{"formula": "8H-zinc sulphide", "sg": "P63mc", "case": "zinc 2p3/2 core state", "xc": "DFT-HSE06", "binding energy with respect to the top of the valence band [eV]": 1017.89}
{"formula": "hexagonal Ru2Ba5O10", "sg": "P63/mmc", "case": "ruthenium 3d5/2 core state", "xc": "DFT-HSE06", "binding energy with respect to the top of the valence band [eV]": 280.67}